Simulation summary

NiMnGe4 (P4/mmm, no. 123) / LDA / net magnetization 0.44 μB per atom
PtCoF6 (R-3, no. 148) / GGA-PBEsol / net magnetization 0.38 μB per atom
CoLa2CaSrTe2O12 (R3, no. 146) / r2SCAN+rVV10 / net magnetization 0.16 μB per atom
MnIr (P4/mmm, no. 123), +0.5% (001) biaxial strain / r²SCAN / net magnetization 0.00 μB per atom
W2TiCr2N5 (P3m1, no. 156), +1% (0001) biaxial strain / GGA-PBEsol / net magnetization 0.15 μB per atom
Ga2CoMgSr (P4/mmm, no. 123), collinear AFM, moments changing sign from one (110) plane to the next / GGA-PBEsol / net magnetization 0.00 μB per atom
Mn2YbGe2 (I4/mmm, no. 139), under biaxial strain of +1.6% in the (001) plane, other dimensions fixed / r²SCAN (remark: not the ground state; 4f moments left out) / net magnetization 1.55 μB per atom
Mg3Au4Mn (I4/mmm, no. 139) / PBEsol+SOC / net magnetization 0.50 μB per atom
PtCo4Ti (F-43m, no. 216) / mBEEF (remark: doubtful) / net magnetization 0.99 μB per atom
NiRh3Co4 (P4mm), -0.75% uniaxial strain along [110] / GAM / net magnetization 1.31 μB per atom
Pt2CoIrSc4 (R-3m, no. 166), constrained to the Sc4IrCoNi2 lattice / vdW-DF2 / net magnetization 0.06 μB per atom
RhLi3O4 (I4/mmm, no. 139) / AM05 / net magnetization 0.24 μB per atom
BiNi2SbO8 (Imm2, no. 44) / LDA / net magnetization 0.15 μB per atom
Ga5RuU (P4/mmm, no. 123) / LDA (remark: not the ground state) / net magnetization 0.17 μB per atom
Co2Nb (P63/mmc, no. 194), under biaxial strain of -4.5% in the (10-10) plane, other dimensions fixed / HSE (remark: doubtful) / net magnetization 1.40 μB per atom
Zn2MnK3F9 (P63/mmc, no. 194) / r²SCAN / net magnetization 0.33 μB per atom
manganese selenide (MnSe) (P-3m1, no. 164), -1% (0001) biaxial strain / LDA+U / net magnetization 0.00 μB per atom
manganese aluminum (MnAl) (Pm-3m, no. 221) / HSE / net magnetization 1.84 μB per atom
FeW2B2 (P4/mbm, no. 127), +1.5% strain applied along the [001] axis / GGA-PBEsol / net magnetization 0.33 μB per atom
Au5Ti3 (P4/mmm, no. 123), under +0.75% shear between [001] and [100] / r²SCAN / net magnetization 0.30 μB per atom
MnMg2Cl6 (C2/m, no. 12), collinear AFM, moments changing sign from one (001) plane to the next / rev-vdW-DF2 / net magnetization 0.00 μB per atom
Pd2Co (I4/mmm, no. 139) / rSCAN / net magnetization 0.90 μB per atom
CrFe2Ru (P4mm) / r²SCAN (remark: not the ground state) / net magnetization 1.44 μB per atom
TiCrSiC3 (P3m1, no. 156), constrained to the WTiSiC3 lattice / HSE / net magnetization 0.33 μB per atom
spinel Cr2CuTe4, moments at tetrahedral angles / HSE / net magnetization 0.00 μB per atom; vs expt.: Cr2CuTe4 (normal spinel, Fd-3m): saturation moment per atom = 0.704 μB
Al3PtFe2 (P4/mmm, no. 123) / GGA-PBEsol / net magnetization 0.09 μB per atom
Ni5Lu (P6/mmm, no. 191), +2% strain applied along the [0001] axis / HSE (remark: doubtful: the run may have ended in a false, metastable or unconverged electronic or spin state) / net magnetization 0.37 μB per atom
Al2GaFe3 (P4/mmm, no. 123) / r²SCAN (remark: doubtful: it relaxed to a cell whose proportions differ from the given one's by over 8%) / net magnetization 1.02 μB per atom
RuMnCl6 (C2/m, no. 12), constrained to the MnRuBr6 lattice / HSE / net magnetization 0.87 μB per atom
Pd3Cr (I4/mmm, no. 139), -0.8% (001) biaxial strain / r²SCAN / net magnetization 0.85 μB per atom
H4MnO2F2 (C2/m, no. 12) / PBEsol+SOC / net magnetization 0.56 μB per atom
GaNiSi2O6 (R3, no. 146), R3 ordered phase, 46% dissimilar pairs / HSE / net magnetization 0.10 μB per atom